Computed values

PBEsol run on AlCo [P213], (001) facet, 4.5 Å thick film finished: γ_surf = 2.16 J/m^2
r2SCAN run on SrAs2O6 [P63/mcm] finished: volume per atom = 12.5 A^3/atom